Simulation summary

Crystal & System & Functional & Remark & E_a,des of the gaseous product at 250 °C (Arrhenius) [eV] & log10(k_des/s⁻¹) of the gaseous product at 250 °C \\
\hline
hydroxylated monoclinic HfO2(-111), with 2.3 terminal OH and 2.3 bridging OH per nm² & reaction O-H* + HfCp(NMe2)3 → O-Hf(C5H5)(NMe2)2* + HNMe2 (HfCp(NMe2)3 = (cyclopentadienyl)tris(dimethylamido)hafnium), 1.31 nm² cell, gas at 10 Pa & transition-state theory on HSE06-D3(BJ)//r2SCAN+rVV10 & not checked against measurements & 0.59 & 12.9 \\